DFT results

| formula | system | functional | remark | result |
|---|---|---|---|---|
| amorphous SiO2 film surface with an areal OH density of 4.1/nm² | tetrakis(dimethylamido)hafnium adsorbed on a full inhibitor layer of 1,3-diisopropylimidazol-2-ylidene (bound by IiPr + H* → C9H17N2*; 0.7 per nm²), 1.45 nm² cell, gas at 10 Pa | transition-state theory on optB88-vdW//r2SCAN+rVV10 | not checked against measurements; one patch of a glass that a learned potential made; the slab has a lower form; with estimated vibrations | log10 θ_mol,eq (fractional, non-reactive) at 250 °C -3.8 |
| clean W(110) surface | MoOF4 adsorbed on a full inhibitor layer of butanethiol (bound by BuSH → C4H9* + S* + ½ H2; 2.7 per nm²), less one molecule per cell,, 1.48 nm² cell, gas at 10 Pa | transition-state theory on rev-vdW-DF2//r2SCAN+rVV10 | not checked against measurements; with estimated vibrations | log10 θ_mol,eq (fractional, non-reactive) at 400 °C 0.0 |
| clean (100) surface of TiN | pyrrole adsorbed, 1.16 nm² cell, gas at 10 Pa | transition-state theory on r2SCAN+rVV10 | not checked against measurements | log10 θ_mol,eq (fractional, non-reactive) at 250 °C -5.0 |
| clean Ru(0001) surface | (tert-butylimido)tris(dimethylamido)tantalum adsorbed on a full inhibitor layer of (dimethylamino)trimethylsilane (bound by SiMe3(NMe2) → SiC5H14N* + ½ H2; 1.9 per nm²), less one molecule per cell,, 1.57 nm² cell, gas at 10 Pa | transition-state theory on r2SCAN+rVV10 | not checked against measurements; with estimated vibrations | log10 θ_mol,eq (fractional, non-reactive) at 250 °C 0.0 |
| amorphous Al2O3 film surface with an areal OH density of 7.2/nm² | tetrakis(dimethylamido)hafnium adsorbed on a full inhibitor layer of acetylacetone (enol) (bound by Hacac + OH* → C5H7O2* + H2O; 3.6 per nm²), less one molecule per cell,, 1.11 nm² cell, gas at 10 Pa | transition-state theory on rev-vdW-DF2//r2SCAN+rVV10 | not checked against measurements; one patch of a glass that a learned potential made; the slab has a lower form; with estimated vibrations | log10 θ_mol,eq (fractional, non-reactive) at 250 °C -10.2 |
| clean Cu(111) surface | (cyclopentadienyl)tris(dimethylamido)hafnium adsorbed on a full inhibitor layer of butanethiol (bound by BuSH → C4H9S* + ½ H2; 6.1 per nm²), 1.48 nm² cell, gas at 10 Pa | transition-state theory on optB88-vdW//r2SCAN+rVV10 | not checked against measurements; with estimated vibrations | log10 θ_mol,eq (fractional, non-reactive) at 250 °C -9.2 |
| amorphous Si3N4 with 4.3 NH2 and 4.3 NH per nm² | pentakis(dimethylamido)tantalum adsorbed, 1.16 nm² cell, gas at 10 Pa | transition-state theory on HSE06-D3(BJ)//r2SCAN+rVV10 | not checked against measurements; one patch of a glass that a learned potential made; the slab has a lower form | log10 θ_mol,eq (fractional, non-reactive) at 250 °C -4.9 |
| amorphous HfO2 film surface with an areal OH density of 6.7/nm² | tetrakis(dimethylamido)hafnium adsorbed on a full inhibitor layer of butylamine (bound by BuNH2 + OH* → C4H10N* + H2O; 4.2 per nm²), less one molecule per cell,, 1.19 nm² cell, gas at 10 Pa | transition-state theory on rev-vdW-DF2//r2SCAN+rVV10 | not checked against measurements; one patch of a glass that a learned potential made; the adsorbed precursor has a lower state, perhaps behind a barrier; with estimated vibrations | log10 θ_mol,eq (fractional, non-reactive) at 250 °C -8.8 |
| amorphous Ta2O5 film surface with an areal OH density of 4.7/nm² | bis(ethylcyclopentadienyl)ruthenium adsorbed on a full inhibitor layer of (dimethylamino)trimethylsilane (bound by SiMe3(NMe2) + H* → SiC3H9* + C2H7N; 3.9 per nm²), 1.27 nm² cell, gas at 10 Pa | transition-state theory on rev-vdW-DF2//r2SCAN+rVV10 | not checked against measurements; crowded by its periodic images; one patch of a glass that a learned potential made; the slab has a lower form; with estimated vibrations | log10 θ_mol,eq (fractional, non-reactive) at 250 °C -8.0 |
| clean Mo(110) surface | MoOCl4 adsorbed on a full inhibitor layer of butylphosphonic acid (bound by BuPO3H2 → PC4H10O3* + ½ H2; 5.9 per nm²), 1.54 nm² cell, gas at 10 Pa | transition-state theory on rev-vdW-DF2//r2SCAN+rVV10 | not checked against measurements; each molecule is taken to wait as the bound ion; the adsorbed precursor is ionized, so this holds only at about one per cell; with estimated vibrations | log10 θ_mol,eq (fractional, non-reactive) at 400 °C -1.4 |